Simulation summary

C12H8Ca2O6 in P21/c, (011) surface, ending in HO (out of CHO) over H (out of CH), Ca, O, HO, H and O, from the bulk band edges by r²SCAN+rVV10 -> valence band maximum below the vacuum level 5.86 eV
Pd3Se2 in R32 by r²SCAN -> Pd–Se nearest-neighbor distance 2.54 angstrom
Zr9Mo4O3 in P63/mmc, (10-10) surface, ending in 2 Zr over Zr4Mo by r²SCAN -> work function Φ 3.17 eV
SrIrO4 in Pbcm by r²SCAN -> Ir–O nearest-neighbor distance 1.86 angstrom, Sr–O nearest-neighbor distance 2.49 angstrom
Ru2HfSi in Fm-3m, Sb atom occupying a Si lattice site, at the defect's most favorable μ limit by r²SCAN with HSE06 band edges -> formation energy at the VBM for charge state +1 0.36 eV, formation energy at the VBM for charge state 0 1.19 eV
Y3Mg7Ru in P63/mmc, dilute Al solute by r²SCAN (remark: it replaces Mg; with a chemical potential of -0.08 eV for the replaced atom) -> dissolution energy from the elemental solute -0.37 eV
AgInP2Se6 in P-31c, Br on Se's site by r²SCAN+rVV10 with HSE06 band edges -> 0–0 transition energy for hole capture starting from charge state 0 0.88 eV, reorganisation energy λ for hole capture by a centre of charge 0 0.57 eV, mean phonon energy E_ph for capture of a hole by the 0 charge state 9 meV, lower bound on the Huang–Rhys factor S for hole capture in charge state 0 65.6, classical barrier for nonradiative hole capture in charge state 0 0.04 eV
wurtzite AlN in P63mc, B on Al's site next to a vacancy of N by PBE0 (remark: B_Al–v_N(-3) can rearrange into a lower defect; B_Al–v_N can rearrange into a lower defect) -> (3-/-) transition level above the valence band 5.89 eV
Y2OS2 in P21/c, Cr atom occupying an Y lattice site, 4e site (0.36, 0.55, 0.25) by r²SCAN with HSE06 band edges (remark: further charges may be stable) -> ZPL of the conduction-band-to-defect transition (initial charge state 0) 1.94 eV, relaxation energy E_rel (electron capture, initial charge 0) 0.80 eV, mean phonon energy E_ph for capture of an electron by the 0 charge state 31 meV, HR factor S, lower limit (e⁻ capture, charge state 0) 25.7, classical nonradiative multiphonon (NMP) barrier for electron capture in charge state 0 0.41 eV, free-to-bound emission peak (radiative electron capture, initial q = 0) 1.14 eV
baddeleyite-type HfO2, Mg–Sr defect pair (Mg_Hf–Sr_Hf) by r²SCAN (remark: the host may rearrange around Mg_Hf–Sr_Hf(-2)) -> binding energy of the complex (Mg_Hf (q = 0) + Sr_Hf (q = -2) → (Mg_Hf-Sr_Hf) (q = -2), positive if bound) 1.38 eV
bcc Cs, (211) slab, terminated by a half layer of Cs, with Cs beneath by r²SCAN -> work function Φ 1.98 eV [observed: Cs (bcc, Im-3m): work function 2.14 eV (polycrystal, photoelectric)]
Li2O2 in C2/m, Cl atom occupying an O lattice site by r²SCAN with HSE06 band edges -> number of singly occupied orbitals in the +1 charge state 0.00, number of singly occupied orbitals in the 0 charge state 1, number of singly occupied orbitals in the -1 charge state 0.00
RbTmO2 in R-3m, Rb vacancy by r²SCAN with HSE06 band edges (remark: further charges may be stable) -> number of singly occupied orbitals in the 0 charge state 1, number of singly occupied orbitals in the -1 charge state 0.00
Ba3(VO)2(PO4)4 in P-1, N atom occupying an O lattice site, 2i site at (0.05, 0.48, 0.13) by r²SCAN with HSE06 band edges -> (-/0) acceptor level above the valence band 2.07 eV, (-/0) acceptor level below the conduction band 1.15 eV
CaPtIn2 in Cmcm, (010) slab, Ca-terminated, with 2 In beneath by r²SCAN -> change in distance of the outermost Ca atoms from the slab midplane on relaxation -0.19 angstrom
Ba3Zn2As4 in C2/m, neutral Ba vacancy, site 2a at 0 0 0, Ba-rich by r²SCAN+rVV10 -> unrelaxed defect formation energy 4.12 eV, change in net magnetisation 0.0 Bohr magnetons
BiPO4 in P21/m, O vacancy, Wyck. 4f, x/a = 0.17, y/b = 0.58, z/c = 0.21 by HSE06 (remark: further charges may be stable) -> (0/2+) transition level above the valence band 2.89 eV, (0/2+) transition level below the conduction band 2.40 eV
Er2HfS5 in Pnma, H interstitial by r²SCAN with HSE06 band edges (remark: 4f levels left out) -> (-/+) transition level above the valence band 1.50 eV, (-/+) transition level below the conduction band 0.58 eV
SrPt3Al2 in P6/mmm, (0001) surface, ending in 3 Pt over SrAl2 by r²SCAN -> work function Φ 4.87 eV
Tl3PO4 in P63, (13-40) surface, ending in half a plane of Tl2O2 over 2 Tl, PO, 2 O, half a plane of Tl2O2 and 2 Tl by r²SCAN -> change in distance of the outermost O atoms from the slab midplane on relaxation -0.11 angstrom, change in distance of the outermost Tl atoms from the slab midplane on relaxation -0.07 angstrom
hexagonal La2O3, N–Y defect pair (N_O–Y_La) by r²SCAN -> minimum energy found with respect to the nearest pair for charge -1 and defect–defect distance 4.79 Å 0.01 eV, minimum energy found with respect to the nearest pair for charge -1 and defect–defect distance 5.15 Å -0.02 eV
SrPtIn6 in P4/mmm, (102) slab, In-terminated, with In and In beneath by r²SCAN -> scalar surface stress ½ Tr f (positive if tensile) 1.1 N/m
Sn(IO3)4 in P-1, N atom occupying an O lattice site, Wyckoff position 2i (0.21, 0.06, 0.2), chemical potentials set by the decomposition products by r²SCAN+rVV10 with HSE06 band edges -> formation energy at the VBM for charge state +3 0.94 eV, formation energy at the VBM for charge state +2 2.34 eV, formation energy at the VBM for charge state 0 5.31 eV, formation energy at the VBM for charge state -1 7.01 eV
TiTa2S6 in C2/m by r²SCAN+rVV10 -> electronic density of states N(E_F) with SO coupling 0.42 per eV per atom, atomisation energy per atom including spin-orbit effects 5.63 eV per atom